NaCu3ZrTeSeS2 (space group Cm)
functional: LDA
remark: doubtful: the cell and its end members may not have kept one structure
energy of mixing from NaCu3ZrSe2S2 and NaCu3ZrTe2S2 in the Cmm2 structure: -13.90 meV/atom